Calculated properties

The point defect Sb_N in beta-Si3N4 [P63/m] (charge -2, on the N site with 3 Si at 1.73 to 1.74 Å) was studied in r²SCAN (remark: such values missed their lab check), where its initial-state N 1s core-level binding energy shift relative to the pristine crystal for an atom 3.4 Å from the defect center (2nd highest value among 3 inequivalent site types at that distance) equals -0.71 eV, its initial-state N 1s ΔBE referenced to the defect-free host (1 atom, distance to defect center 3.4 Å, algebraic maximum over 3 nonequivalent sites at that distance) equals -0.44 eV, its nitrogen 1s initial-state core-level shift (CLS) in binding energy with respect to the pristine crystal, for the one atom with the lower value among 2 inequivalent types 3.5 Å from the center of the defect equals -0.83 eV and its initial-state N 1s core-level binding energy shift relative to the pristine crystal for an atom 3.5 Å from the defect center (higher value of 2 inequivalent site types at that distance) equals -0.60 eV.